First-principles data

p(2×2) asymmetric-dimer model of clean Ge(100), one impact of a neutral 50 eV Ar atom, perpendicular incidence, nominal impact point 0.1 Å from the topmost Ge, incidence axis 0.10 Å from Ge in the top layer and 1.87 Å from Ge 1.6 Å below that layer, T_s = 0 K; r2SCAN molecular dynamics (remark: one trajectory, not a mean); closest approach of the projectile to any Ge atom 1.31 Å; greatest recoil energy of any of the slab's Ge atoms 42.53 eV